Computed values

| crystal | case | theory | remark | result |
|---|---|---|---|---|
| gaseous SeH(NCO) | name: hydrido(isocyanato)selenium | G0W0@ωB97X-D3(BJ)//ωB97X-D3(BJ) | not checked against measurements | binding energy of occupied level 9, counted from the highest, with levels of like energy grouped 23.7 eV; binding energy of occupied level 10, counted from the highest, with levels of like energy grouped 29.5 eV; binding energy of occupied level 11, counted from the highest, with levels of like energy grouped 34.1 eV |
| gaseous SeOF2 | name: difluorooxoselenium | G0W0@ωB97X-D3(BJ)//ωB97X-D3(BJ) | not checked against measurements | binding energy of occupied level 9, counted from the highest, with levels of like energy grouped 23.3 eV; binding energy of occupied level 10, counted from the highest, with levels of like energy grouped 32.2 eV; binding energy of occupied level 11, counted from the highest, with levels of like energy grouped 37.5 eV; binding energy of occupied level 12, counted from the highest, with levels of like energy grouped 38.5 eV |